DFT results

formula	symmetry	case	method	remark	result
beta-Ga2O3	C2/m	Pb on Ga's site, on the Ga site with 6 O neighbours at a mean 2.00 Å, net spin 1 μB at charge 0 and 0 μB at charge -1	r²SCAN	one charge is never the lowest (negative U); such values missed their lab check	E$_{rel}$ (q = 0, from the q = -1 geometry) 0.95 eV; dimensionless Huang–Rhys coupling constant S for the defect relaxing in charge state 0 from its charge -1 geometry 22; ħω_eff, charge state q = 0, along the 0/-1 configuration coordinate 35 meV; E$_{rel}$ (q = -1, from the q = 0 geometry) 0.84 eV; dimensionless Huang–Rhys coupling constant S for the defect relaxing in charge state -1 from its charge 0 geometry 20; ħω_eff, charge state q = -1, along the 0/-1 configuration coordinate 34 meV
alpha-Al2O3	R-3c	interstitial Cu, net spin 1 μB at charge 0 and 0 μB at charge -1, in a metastable form at charge 0	r²SCAN	one charge is never the lowest (negative U); from an extrapolated curve; such values missed their lab check	E$_{rel}$ (q = -1, from the q = 0 geometry) 1.76 eV
gallium mononitride	-	Ca at the Ga position complexed with Be at the Ga position, net magnetization 1 μB (q = +1), 0 μB (q = 0)	r²SCAN	one charge would lose its carrier to a band; from an extrapolated curve; such values missed their lab check	E$_{rel}$ (q = +1, from the q = 0 geometry) 0.60 eV; dimensionless Huang–Rhys coupling constant S for the defect relaxing in charge state +1 from its charge 0 geometry 12